Calculated properties

At the PBEsol with spin-orbit coupling level, a CuInP2S6-type monolayer of CuInP2Se6 (at +2% biaxial strain, relaxed from a polar start, dipole pointing up) (remark: not checked against measurements) shows a vacuum-aligned VBM at Γ (upper-side vacuum) of -5.470 eV and a zone-center conduction-band minimum (CBM) measured from the upper-surface vacuum level of -4.608 eV. According to r2SCAN, an In atom (bonded to 5 O; 3.49 Å from the defect) at interstitial H (charge -1; as H on metal; nearest metals Ga at 1.7 Å, In at 2.1 Å, Ga at 2.5 Å, Ga at 3.1 Å and Ga at 3.4 Å) in amorphous In-Ga oxide (In:Ga = 1:2) (remark: such values missed their lab check, which had only other elements; a learned potential made the glass; usually not the lowest form at this charge) has a ¹¹⁵In quadrupolar coupling constant C_Q of -286 MHz and a quadrupole asymmetry parameter η of 0.73. According to spin-polarized r2SCAN+rVV10 on geometries relaxed without spin, (001)-oriented polar orthorhombic Hf₀.₅Zr₀.₅O₂ (space group Pca2_1) between short-circuited titanium-terminated TiN(111) electrodes (8 cation planes thick, ordered alloy, rock-salt TiN strained to fit the film, abrupt single-domain model, polarization counted from cubic fluorite, polarized from bottom to top, with one added H atom in the bottom electrode, one per 79 Å², neutral cell) (remark: not checked against measurements; the film became distorted at an interface) has a hydrogen insertion energy referenced to H₂ at 0 K, uncorrected of 2.00 eV. At the PBEsol level, interstitial bromine diffusion in rutile tin dioxide (space group No. 136) (path: the lowest for long-range travel along one line, charge +1) (remark: a rival form or path lies close; not checked against measurements) shows a lowest eigenvalue of the saddle-point elastic dipole tensor relative to the orientation-averaged ground state (positive for lattice expansion) of -14.5 eV, an intermediate principal value of the saddle-point elastic dipole tensor relative to the orientation-averaged ground state (positive = expansive) of -8.4 eV and a largest principal value of the saddle-point elastic dipole tensor relative to the orientationally averaged ground-state dipole tensor (positive for lattice expansion) of 14.6 eV. According to PBE0-D3(BJ)//ωB97X-D3(BJ), the reactant complex of the gas-phase protolysis SiH(CH3)(OH)2 + H2O → SiH(OH)3 + CH4 (singlet) (remark: not checked against measurements) has a H − H(separated reactants) at 298 K of -26.3 kJ/mol. According to r2SCAN on r2SCAN+rVV10 geometries, a C atom (bonded to 2 H, C and Zn, and to Hf of the surface) of intact adsorbed ZnEt2 on (001) facet of monoclinic-phase HfO₂, fluorinated to 7.6 bridging F per nm² (at a coverage of 0.95/nm²) (remark: one of several forms of this termination; the surface is metastable, as it has a lower form) has a Bader effective charge of carbon in the ground state of -0.45 e, a Q_Bader of C (final state, incl. core-hole charge) of -1.19 e and an adsorbate Bader electron gain in the core-hole state (overstates charge transfer) of 0.18. At the ωB97X-D3(BJ) level, gaseous Ge(Me-amd)2⁺ (doublet, cation of: bis(N,N'-dimethylacetamidinato)germanium) shows a zero-point energy of 7.219 eV. According to HSE06 on r2SCAN geometries, an O atom (bonded to 3 In and 1 Zn; 3.19 Å from the defect) at an O vacancy holding one H (charge -1; as H on metal; the missing O was bonded to 1 In, 1 Ga and 1 Zn; nearest metals Zn at 1.9 Å, Ga at 1.9 Å, In at 2.2 Å, Ga at 3.2 Å and In at 3.7 Å) in amorphous indium gallium zinc oxide with an atomic ratio of In:Ga:Zn = 3:2:1 (remark: such values missed their lab check; a learned potential made the glass; metals trap two of the electrons, and in HSE06 such forms are almost never as stable as charge +1) has a C_Q(¹⁷O) of 2.73 MHz. According to rev-vdW-DF2, the band of the Si-H stretch of SiH bonded to Ge and two Si (one mode per cell) at the reacting site after the step SiHCl3(g) → SiCl3* + H* (at the two atoms of one dimer (bare Si and bare Ge)) on clean, 2×1-reconstructed (001) face of silicon (2.4 nm² supercell) (remark: the product may have lower forms) has a harmonic frequency ω of 2089 1/cm. According to r2SCAN with HSE06 band edges, a silver-for-aluminum substitution in rhombohedral perovskite lanthanum aluminate (remark: such peaks were too low in GaN) has a free-to-bound emission peak (radiative electron capture, initial q = 0) of 1.68 eV. At the DLPNO-CCSD(T)/CBS//B3LYP-D4 plus ωB97M-V/SMD solvation level, the CH₃C(O)OOH + Si(OH)₃(SbH₂) reaction yielding CH₃COOH + Si(OH)₃(OSbH₂) in water (undissociated species, c = 1 mol/L, pure H2O as implicit solvent only) (remark: checked against only a few measurements) shows a G(products) − G(reactants) at 25 °C of -444.9 kJ/mol. According to LDA, rutile TiO2 with 1 Er for Ti and 1 interstitial H in 16 formula units (lowest arrangement found, stress-free, space group P1, the ideal rutile cell's axes a ≤ b) (remark: not checked against measurements; the rutile cell can't hold a distortion that may lower it; the cell is polar, so this may be a frozen ferroelectric's response; undoped rutile TiO2 comes out much too soft; includes local shifts around the defects) has a polarization P from ionic displacements and formal charges of 5.5 μC/cm². At the rev-vdW-DF2 level, the decomposition of surface-bound RuO(CH₂CHCHCH₂) to surface-bound Ru(CH₂CHCHCH₂) and O on Ru(10-15) already carrying 8.9 O adatoms per nm² (1.35 nm² surface supercell) (remark: this method puts whole depositions too far uphill; the layer rearranges into a higher form than its reference, and a lower one may exist; the search may have missed a lower arrangement of the layer) shows a ΔE_rxn (species adsorbed separately) of -0.11 eV. At the r2SCAN molecular dynamics level, the recoil ejection of SiCl from the surface of β-Si3N4(0001) with 6.0 NH2 and 6.0 NH per nm², then modified (NH2 replaced by Cl: 0.7 per nm²) (kick along the outward normal to the group SiCl as a whole, which has 3 Si-N bonds to the surface and whose Si lies 2.30 Å below the highest atom, 1.50 nm² cell at 0 K, one trajectory after a recoil of 37.37 eV, the departing fragment being the kicked atoms with any ligands that hung on them, less any that have broken away) shows a fragment rise at 5.08 fs of 0.53 angstrom, a fragment rise at 10.23 fs of 1.05 angstrom, a fragment rise at 15.46 fs of 1.53 angstrom, a fragment rise at 21.62 fs of 2.07 angstrom, a fragment rise at 26.93 fs of 2.52 angstrom and a fragment rise at 33.24 fs of 3.03 angstrom. At the RPBE ΔSCF on r2SCAN+rVV10 geometries level, an F atom (bonded to Ti, and to Ti of the surface; one of 2 alike) of intact adsorbed TiF4 on TiSi₂(001) (Strukturbericht C54, clean surface) (at a coverage of 0.64/nm²) (remark: not checked against measurements; the thin slab distorts; the surface is metastable, as it has a lower form) shows a BE(F 1s) + Φ(adsorbate-free surface) − BE(F 1s, F bonded to Ti in TiF₄ gas) of -4.27 eV. According to r2SCAN+rVV10//rev-vdW-DF2, SiH(CH₃)₃* → Si(CH₃)₃* + H* on Ir(111) already carrying 7.8 × 10¹⁴ CH₃/cm² (1.03 nm² surface supercell) (remark: the same calculation in rev-vdW-DF2 missed its lab check on clean surfaces' barriers; the barrier may be too high, as the path starts above the reactants' lowest state; the layer rearranges into a higher form than its reference, and a lower one may exist; the clean surface's value is doubtful) has an E_TS(covered) − E_TS(clean), both relative to the gas phase of 1.27 eV. According to binary-encounter-Bethe (BEB) theory on Hartree-Fock orbitals with an ωB97M-V threshold, gaseous TaF4(OiPr) (name: tetrafluoro(isopropoxo)tantalum) (remark: not checked against measurements) has an ionization rate constant K_iz for Maxwellian electrons at T_e = 2 eV of 6e-17 m³/s, an ionization rate constant K_iz for Maxwellian electrons at T_e = 3 eV of 8.4e-16 m³/s and an ionization rate constant K_iz for Maxwellian electrons at T_e = 5 eV of 8.8e-15 m³/s. At the harmonic transition-state theory on r2SCAN+rVV10//rev-vdW-DF2 level, cleavage of AlH₂* into AlH* + H* on a D0₂₃ ZrAl₃(110) slab terminated by Al (remark: the same calculation in rev-vdW-DF2 missed its lab check on barriers) shows a lg(k_fwd/s⁻¹) at 200 °C of 10.6, a lg(k_fwd/s⁻¹) at 300 °C of 11.1, a lg(k_fwd/s⁻¹) at 400 °C of 11.5 and a log10 of the reverse rate constant in s⁻¹ at 300 °C, per site at unit coverages of 10.5. At the RPBE//r2SCAN+rVV10 level, a neutral In atom on Si's site in clean Si(001)-2×1, with its top layer of As (2.36 nm² cell) (remark: r2SCAN+rVV10 missed its lab check; includes a rearrangement of the surface) shows a ΔE_seg (L9 → L3, sub-dimer-row site), <0 favourable of 0.27 eV. At the r2SCAN on HSE06 geometries level, a boron-for-silicon substitution neighboring a chlorine-for-carbon substitution in 4H-silicon carbide (4H polytype, charge +1, spin 1/2, on the hexagonal site of C and the quasi-cubic site of Si, about C1 symmetry, nucleus: C with 4 Si at 1.83 to 1.91 Å, 1.83 Å from the atom with the most spin) (remark: in a test radical the isotropic part was over 25% off the all-electron value) shows an A_iso(¹³C) of 32.9 MHz and an axial component b of the carbon-13 hyperfine tensor (A∥ = a + 2b) of 1.61 MHz. At the r2SCAN+rVV10 level, a surface Zn atom (bonded to 3 S, and to Cl of the adsorbate; 2.0 Å below the adsorbate-free surface's top heavy atom) beside reacted HCl (split into Cl (on Zn) and H (on S)) on zinc-blende ZnS(110), with one H2S for each top Zn, a third of them split into SH and H (coverage 0.82 per nm²) (remark: the surface is metastable, as it has a lower form; other products may be lower) shows a minimum bond distance r_min(Zn–S) of 2.30 angstrom, a max. Zn-S bond distance of 2.37 angstrom and an interatomic distance of the Zn-Cl bond (substrate to adsorbate) of 2.31 angstrom. At the r2SCAN with a full core hole level, an O atom (neighbours Ga at 1.89 Å (which has 4 O), Ga at 1.93 Å (4 O), In at 2.17 Å (5 O), In at 2.56 Å (5 O); 1.69 Å from the defect) at an O vacancy (charge +2; the missing O was bonded to 3 In and 1 Ga; nearest metals In at 2.1 Å, Ga at 2.1 Å, In at 2.4 Å, In at 2.7 Å and Ga at 3.1 Å) in amorphous In-Ga-O with In:Ga = 2:1 (smeared by 1 eV, energy axis anchored to the peak position measured for ZnO) (remark: such values missed their lab check; a learned potential made the glass) shows a photon energy at which the O K-edge absorption cross section first reaches 0.25 Mb of 532.57 eV, a normalized first moment of the O K-edge XAS spectrum over 528–548 eV of 538.59 eV, a X-ray absorption peak energy E_p (O K edge, 1st of 3 peaks) of 534.6 eV, a position of the 2nd of 3 oxygen K-edge absorption peaks of 536.8 eV and an O K-edge absorption peak energy (3rd of 3 peaks) of 546.2 eV. According to rev-vdW-DF2, Al(CH₃)₃ adsorbed on the mixed aluminum/nickel-terminated (110) face of NiAl already covered with 2.1 PF₃ species per square nanometer (0.94 nm² surface supercell) (remark: this method missed its lab check on clean surfaces) has a chemisorption or physisorption energy (negative if bound) of -0.87 eV and a change in E_ads with respect to the pristine surface (positive = less strongly bound) of 0.04 eV. According to r2SCAN on r2SCAN+rVV10 geometries, a surface W atom (bonded to 10 W, and to Al of the adsorbate; level with the adsorbate-free surface's top heavy atom; one of 3 alike) beside the adsorbed product of the step AlMe* → Al* + Me* (earlier: AlMe3 monomer dissociates at its bond to Me, then the fragment gives Me to the face) on bare W(110) (coverage 0.88 per nm²) (remark: the product may have lower forms) has a Bader effective charge of tungsten in the ground state of -0.42 e, a Q_Bader of W (final state, incl. core-hole charge) of -1.04 e and a range of initial-state W 4f7/2 core-level shifts among like atoms (max − min) of 0.31 eV. At the r2SCAN level, polar orthorhombic (Pca21) HfO2 with Y on 12.5% of the cation sites and compensating vacancies on 3.12% of the O sites ((111) film at -2% biaxial strain, one quasi-random Hf28Y4O62 cell) (remark: not checked against measurements) shows an a lattice parameter of 5.210 angstrom, a cell length b of 5.043 angstrom and a c of 5.107 angstrom. According to HSE06, an yttrium-for-aluminum substitution neighboring an interstitial hydrogen atom in alpha-alumina (charge 0, spin 1/2, about C1 symmetry, nucleus: O with 4 Al at 1.87 to 2.01 Å and 1 H at 2.01 Å, 2.01 Å from the atom with the most spin) (remark: this charge is never the stable one) has a ¹⁷O HFC principal value A_ii (lowest in magnitude) of -33.2 MHz, a ¹⁷O principal hyperfine coupling constant (middle by magnitude) of -33.3 MHz, a ¹⁷O HFC principal value A_ii (greatest in magnitude) of -63.3 MHz and a core contribution to the ¹⁷O Fermi contact term of 7.44 MHz. According to r2SCAN ΔSCF on r2SCAN+rVV10 geometries, an O atom (in C2H7OSn; bonded to H and Sn; accepting an H bond from O, donating an H bond to O) of the adsorbed product of the step O-SnMe3* + H2O → O-SnMe2(OH)* + CH4 (earlier: SnMe4 binds at O-H and loses Me as CH4) on amorphous InGaZnO4 with 6.9 OH per nm² (coverage 0.86 per nm²) (remark: not checked against measurements; one small patch, and a learned potential made the glass; the surface is metastable, as it has a lower form; the product may have lower forms) has a shift in O 1s core ionisation energy relative to oxygen attached to 2 H in H₂O gas of -3.79 eV, an initial-state contribution to the oxygen 1s chemical shift from oxygen with 2 bonded hydrogen neighbours in H₂O vapour of -0.48 eV and a screening contribution to the O 1s binding energy shift with respect to O bound to 2 H atoms in gaseous H₂O of -3.31 eV. According to r2SCAN+rVV10, a single Ge adatom on monolayer WS2 (remark: not checked against measurements) has an adsorption energy relative to the free atom (negative = bound) of -1.164 eV. At the r2SCAN on r2SCAN+rVV10 geometries level, reacted O2 (turned into CH3O2 (with CH3 from the slab, on Si)) on amorphous SiO₂ slab with 2.1 –OSiMe3/nm² and 2.1 OH/nm² on its surface (at a coverage of 0.69/nm²) (remark: one small patch, and a learned potential made the glass; the surface is metastable, as it has a lower form; other products may be lower) shows a vacuum-level shift upon adsorption (vs. the adsorbate-free surface) of 0.11 eV. At the r2SCAN level, an O atom (bonded to 3 In and 1 Zn; 3.30 Å from the defect) at an O vacancy (charge +2; the missing O was bonded to 2 In and 2 Zn; nearest metals In at 2.4 Å, In at 2.5 Å, Zn at 2.5 Å, Zn at 2.9 Å and Zn at 2.9 Å) in amorphous In-Zn oxide (In:Zn = 1:3) (remark: such values missed their lab check; a learned potential made the glass) shows a C_Q(¹⁷O) of 2.73 MHz and a quadrupole asymmetry parameter η of 0.80. At the HSE06-D3(BJ)//r2SCAN+rVV10 level, the reaction NH3 → NH2* + H* (dissociative adsorption) on unpassivated GaN(10-10) surface (surface cell area 0.99 nm²) (remark: r2SCAN+rVV10 missed its lab check on barriers) shows a barrier height referenced to the adsorbed state of 0.21 eV, a transition-state energy relative to the separated reactants of -1.41 eV and a backward reaction barrier of 0.28 eV. According to detailed balance with unit sticking on r2SCAN+rVV10//rev-vdW-DF2, CH₂CCHCCH adsorbed on the ScSi (010) face terminated by scandium and silicon (c axis shortest, b axis longest) (remark: the same calculation in rev-vdW-DF2 missed its lab check on binding energies) has a log10 k_des(200 °C) in s⁻¹ of -20.9, a log10 k_des(300 °C) in s⁻¹ of -13.9 and a log10 k_des(400 °C) in s⁻¹ of -8.9.